an O vacancy with added F near the interface of amorphous HfO2 on amorphous In3GaZn2O8, 2.9 Å into the amorphous In3GaZn2O8 from interface 1 by HSE (remark: one site in one model; includes a wider rearrangement of the stack; a lower structure may be missing; not checked against measurements) -> Eb (positive if bound) vs. interstitial F 5.4 Å into amorphous In₃GaZn₂O₈, EF at the valence band maximum of amorphous In₃GaZn₂O₈ 1.92 eV, F binding energy relative to interstitial F 5.4 Å into a-In₃GaZn₂O₈, positive if bound, EF at midgap of a-In₃GaZn₂O₈ 1.92 eV